Computed values

compound; space group; system; theory; result
Ge₃SSeTe; No. 8; (010) slab, t_film = 8.0 Å; PBE; "mean distance to the closest neighbouring atom 2.537 Å; slab thickness between the outermost nuclei 6.442 Å"
Au4Cu; C2/m; (001) surface, 17.5 Å film; PBE; "mean distance to the closest neighbouring atom 2.707 Å; slab thickness between the outermost nuclei 15.68 Å; minimum nearest-neighbour distance 2.670 Å"